DFT results

Calculations on ordered MnS₀.₅Se₀.₅ (C222) with GGA-PBEsol yield a net magnetic moment μ of 0.00 μ_B/atom. Calculations on Mn2PCl (P-6m2) (on the lattice of Mn2AsCl) with GGA-PBE yield a net magnetic moment μ of 0.00 μ_B/atom. Calculations on fcc Ni (uniaxially strained by +1.6% along [001], zero transverse strain) with RPBE yield a net magnetic moment μ of 0.61 μ_B/atom. As measured, unstrained Ni (Fm-3m) has a saturation moment per atom of 0.606 μB (extrapolated to 0 K). Calculations on MnPSe3 (R-3) (at 8 GPa) with rSCAN yield a net magnetic moment μ of 0.00 μ_B/atom. With MS2, we obtain for CoCu (R-3m) (+1.5% uniaxial strain along [11-20], other dimensions held) a net magnetic moment μ of 0.88 μ_B/atom. With GGA-PBEsol, we obtain for AgCrHfS₄ (P2/m) (ε_[100] = +1.6%, uniaxial) a net magnetic moment μ of 0.43 μ_B/atom. With GGA-PBEsol, we obtain for Cr3O2Se (P-6m2) (at 5 GPa) (remark: doubtful) a net magnetic moment μ of 1.14 μ_B/atom. Calculations on InGaCuO₄ (R3m) (ε_[112̄0] = +1.5%, uniaxial) with GGA-PBEsol yield a net magnetic moment μ of 0.14 μ_B/atom.